Simulation summary

Formula & Case & Theory & Remark & Result \\
\hline
Mg_2/β-Si$_{3}$N$_{4}$(0001) (bare surface) & lowest-energy isomer identified, without surface reaction & HSE06+D3(BJ)//r2SCAN+rVV10 & the same calculation in r2SCAN+rVV10 missed its lab check; the surface is metastable, as it has a lower form & cohesive energy per atom of the adsorbed cluster, including its bonding to the surface, vs. free atoms (positive = bound) 3.46 eV \\
supported Bi_2 cluster on the θ-TaN(0001) surface with a complete NH layer in the next N positions & lowest-energy isomer identified, without surface reaction & RPBE & the same calculation in r2SCAN+rVV10 missed its lab check; an idealized termination & cohesive energy per atom of the adsorbed cluster, including its bonding to the surface, vs. free atoms (positive = bound) 1.25 eV \\
4-atom Nb nucleus on a Cu(100) substrate & lowest-energy isomer identified, without surface reaction & GGA-PBEsol & the same calculation in r2SCAN+rVV10 missed its lab check; the program warned about an electronic state & cohesive energy per atom of the adsorbed cluster, including its bonding to the surface, vs. free atoms (positive = bound) 6.37 eV \\
a 2-atom Bi cluster on a free monolayer of MoS2, with one top S in 16 missing & lowest form found, unreacted with the surface & r2SCAN+rVV10 & this method missed its lab check; the flat form isn't level & cohesive energy per atom of the adsorbed cluster, including its bonding to the surface, vs. free atoms (positive = bound) 1.94 eV \\
a 5-atom Nb cluster on bare MgO(100) & lowest form found, unreacted with the surface & rev-vdW-DF2 & the same calculation in r2SCAN+rVV10 missed its lab check; the program warned about an electronic state & cohesive energy per atom of the adsorbed cluster, including its bonding to the surface, vs. free atoms (positive = bound) 4.82 eV \\
tin cluster (n = 3) on a monolayer MoSe$_{2}$ support & lowest-energy isomer identified, without surface reaction & GGA-PBEsol & the same calculation in r2SCAN+rVV10 missed its lab check; the program warned about an electronic state & cohesive energy per atom of the adsorbed cluster, including its bonding to the surface, vs. free atoms (positive = bound) 2.43 eV \\
In_5 on clean C54 TiSi$_{2}$(001) & lowest-energy isomer identified, without surface reaction & r2SCAN+rVV10 & this method missed its lab check; the thin slab distorts; the surface is metastable, as it has a lower form & cohesive energy per atom of the adsorbed cluster, including its bonding to the surface, vs. free atoms (positive = bound) 2.83 eV \\
adsorbed cobalt cluster of 6 atoms on clean monoclinic ZrO$_{2}$($\bar{1}$11) & lowest-energy isomer identified, without surface reaction & r2SCAN+rVV10 & this method missed its lab check & cohesive energy per atom of the adsorbed cluster, including its bonding to the surface, vs. free atoms (positive = bound) 3.30 eV; E$_{frag}$ (4 + 2 atoms, fragments adsorbed) 2.05 eV; E$_{frag}$ (3 + 3 atoms, fragments adsorbed) 1.94 eV \\
a 6-atom Sn cluster on bare Ge(100), with buckled dimers (p(2×2)) & lowest form found, unreacted with the surface & rev-vdW-DF2 & the same calculation in r2SCAN+rVV10 missed its lab check; a larger cell may hold a lower, longer shape; rests on an intact structure that is metastable against reacting with the surface; the program warned about an electronic state; the flat form isn't level & cohesive energy per atom of the adsorbed cluster, including its bonding to the surface, vs. free atoms (positive = bound) 3.38 eV \\
Nb_3 on tetragonal W$_{2}$N (β-Mo$_{2}$N type), clean (001) surface & lowest-energy isomer identified, without surface reaction & GGA-PBEsol & the same calculation in r2SCAN+rVV10 missed its lab check; rests on an intact structure that is metastable against reacting with the surface; the program warned about an electronic state; the surface is metastable, as it has a lower form & cohesive energy per atom of the adsorbed cluster, including its bonding to the surface, vs. free atoms (positive = bound) 6.88 eV \\